| formula | method | remark | result |
|---|---|---|---|
| a-SiBON (27.7 at.% Si, 11.9 at.% B, 34.4 at.% O and 26 at.% N) | r²SCAN+rVV10 | a learned potential made the glass | gravimetric density 2.512 g/cc; modulus of elasticity 126 GPa; average coordination number of the cations 3.69; average nearest-neighbor bond length 1.620 Å; energy of formation ΔEf -1.96 eV per atom |
| a-HfZrAlON (15.2 at.% Hf, 12.3 at.% Zr, 7.8 at.% Al, 60.8 at.% O and 3.9 at.% N) | r²SCAN+rVV10 | a learned potential made the glass | gravimetric density 6.847 g/cc; modulus of elasticity 145 GPa; average coordination number of the cations 5.99; average nearest-neighbor bond length 2.070 Å; energy of formation ΔEf -3.45 eV per atom |
| a-Si–Te (34 at.% Si and 66 at.% Te) | r²SCAN with HSE06's shift | a learned potential made the glass; this method failed a lab check: Tauc gap, between like materials | calculated Eg (Tauc) 1.23 eV |
| a-SiMgON (22.9 at.% Si, 19.5 at.% Mg, 42 at.% O and 15.5 at.% N) | r²SCAN with HSE06's shift | a learned potential made the glass | calculated Eg (Tauc) 5.18 eV; index of refraction (n) for 633 nm light 1.712 |
| a-Ga–Ge–Sb–Se (8 at.% Ga, 24 at.% Ge, 10 at.% Sb and 58 at.% Se) | r²SCAN+D3 | a learned potential made the glass | calculated electronic band gap ignoring tail states 1.57 eV |
| a-ITZO (In:Sn:Zn = 54:26:20) | r²SCAN with HSE06's shift | a learned potential made the glass | index of refraction (n) for 633 nm light 2.126 |
| a-Ti-Zr-O (cation ratio Ti:Zr = 78:22) | r²SCAN with HSE06's shift | a learned potential made the glass | calculated Eg (Tauc) 4.10 eV; index of refraction (n) for 633 nm light 2.375 |
| amorphous Zr60Ba40 oxide | r²SCAN+rVV10 | a learned potential made the glass | gravimetric density 5.316 g/cc; modulus of elasticity 74.5 GPa; average coordination number of the cations 6.37; average nearest-neighbor bond length 2.402 Å; energy of formation ΔEf -3.50 eV per atom |
| a-As–Sb–Te (9 at.% As, 60 at.% Sb and 31 at.% Te) | r²SCAN with HSE06's shift | a learned potential made the glass; this method failed a lab check: Tauc gap, between like materials | calculated Eg (Tauc) 0.229 eV |
| amorphous Ta–Mo–Ni alloy (76 at.% Ta, 19 at.% Mo and 5 at.% Ni) | r2SCAN | a learned potential made the glass | gravimetric density 14.86 g/cc; mean number of nearest neighbours 12.8; average nearest-neighbor bond length 2.961 Å; energy of formation ΔEf 0.135 eV per atom |
| amorphous Si67Y24B9 oxynitride with 20% N | r²SCAN+rVV10 | a learned potential made the glass | gravimetric density 3.244 g/cc; modulus of elasticity 99.1 GPa; average coordination number of the cations 4.45; average nearest-neighbor bond length 1.867 Å; energy of formation ΔEf -2.70 eV per atom |
| a-ITZO (Sn:Zn:In = 38:35:27) | r²SCAN with HSE06's shift | a learned potential made the glass | index of refraction (n) for 633 nm light 2.104 |
| amorphous tin zinc gallium oxide (Zn/(Sn+Zn+Ga) = 0.34, Ga/(Sn+Zn+Ga) = 0.29) | r²SCAN+rVV10 | a learned potential made the glass | gravimetric density 6.037 g/cc; modulus of elasticity 111 GPa; average coordination number of the cations 5.09; average nearest-neighbor bond length 2.004 Å; energy of formation ΔEf -1.78 eV per atom |
| a-IZO (Zn:In = 67:33) | r²SCAN+rVV10 | a learned potential made the glass | gravimetric density 6.142 g/cc; modulus of elasticity 93.9 GPa; average coordination number of the cations 4.58; average nearest-neighbor bond length 2.056 Å; energy of formation ΔEf -1.61 eV per atom |
| a-Si–Sb–S (18 at.% Si, 21 at.% Sb and 61 at.% S) | r²SCAN with HSE06's shift | a learned potential made the glass | index of refraction (n) for 1550 nm light 2.335 |
| amorphous Hf74Zr14Nb12 oxide | r²SCAN with HSE06's shift | a learned potential made the glass | calculated Eg (Tauc) 4.40 eV; index of refraction (n) for 633 nm light 2.141 |
| a-SiTiMgON (33.2 at.% Si, 2.7 at.% Ti, 2.3 at.% Mg, 37.7 at.% O and 24.1 at.% N) | HSE06 | a learned potential made the glass | calculated E_gap (incl. tail states) 2.83 eV |
| amorphous aluminum phosphorus boron oxide (P/(Al+P+B) = 0.27, B/(Al+P+B) = 0.21) | r²SCAN+rVV10 | a learned potential made the glass | gravimetric density 2.491 g/cc; modulus of elasticity 74.5 GPa; average coordination number of the cations 4.00; average nearest-neighbor bond length 1.649 Å; energy of formation ΔEf -2.83 eV per atom |
| amorphous Sb46Se54 | r2SCAN | a learned potential made the glass | dielectric constant κ (static) 28.4 |
| amorphous Ge31Sb13Se56 | r²SCAN with HSE06's shift | a learned potential made the glass | index of refraction (n) for 1550 nm light 3.116 |
| amorphous gallium zinc oxide (Zn/(Ga+Zn) = 0.48) | r2SCAN | a learned potential made the glass | dielectric constant κ (static) 11.9 |
| amorphous niobium lanthanum aluminum bismuth oxide (La/(Nb+La+Al+Bi) = 0.26, Al/(Nb+La+Al+Bi) = 0.2, Bi/(Nb+La+Al+Bi) = 0.13) | r²SCAN+rVV10 | a learned potential made the glass | gravimetric density 5.471 g/cc; modulus of elasticity 82.7 GPa; average coordination number of the cations 5.86; average nearest-neighbor bond length 2.170 Å; energy of formation ΔEf -3.02 eV per atom |
| a-GeSe (atomic ratio Ge:Se = 20:80) | a learned potential | - | specific mass 3.975 g/cc; atomic density (N) 30.81 atoms/nm³; mean number of nearest neighbours per atom 2.403 |
| amorphous germanium zirconium hafnium oxide (Ge0.52Zr0.3Hf0.18O2) | r²SCAN+rVV10 | a learned potential made the glass | gravimetric density 5.528 g/cc; modulus of elasticity 94.3 GPa; average coordination number of the cations 5.36; average nearest-neighbor bond length 1.980 Å; energy of formation ΔEf -2.65 eV per atom |
| a-Si–Sb–Te–Se (21 at.% Si, 20 at.% Sb, 37 at.% Te and 22 at.% Se) | r2SCAN | a learned potential made the glass | dielectric constant κ (static) 13.7 |
| amorphous Nb64Te36 oxide | r²SCAN with HSE06's shift | a learned potential made the glass | calculated Eg (Tauc) 3.73 eV; index of refraction (n) for 633 nm light 2.166 |
| a-AlSiYON (27.1 at.% Al, 8 at.% Si, 4.8 at.% Y, 52.9 at.% O and 7.2 at.% N) | r²SCAN with HSE06's shift | a learned potential made the glass | calculated Eg (Tauc) 5.33 eV; index of refraction (n) for 633 nm light 1.727 |
| amorphous Al40Si30Y30 oxide | r²SCAN+rVV10 | a learned potential made the glass | gravimetric density 3.637 g/cc; modulus of elasticity 112 GPa; average coordination number of the cations 4.94; average nearest-neighbor bond length 1.973 Å; energy of formation ΔEf -3.34 eV per atom |
| amorphous Hf54Sr32Nb14 oxide | r2SCAN | a learned potential made the glass | dielectric constant κ (static) 16.8 |
| amorphous Al81Ta7Hf6La6 oxide | r2SCAN | a learned potential made the glass | dielectric constant κ (static) 11.4 |
| amorphous Ni63Fe27Al10 | r2SCAN | a learned potential made the glass | gravimetric density 7.968 g/cc; mean number of nearest neighbours 12.3; average nearest-neighbor bond length 2.520 Å; energy of formation ΔEf -0.0575 eV per atom |
| amorphous Si65Y24Al11 oxide | r²SCAN+rVV10 | a learned potential made the glass | gravimetric density 3.107 g/cc; modulus of elasticity 78.2 GPa; average coordination number of the cations 4.55; average nearest-neighbor bond length 1.869 Å; energy of formation ΔEf -3.19 eV per atom |